Calculated properties

With PBEsol, we obtain for the (131) surface of TiTa3Nb2 in Cmmm a WF of 4.7 eV.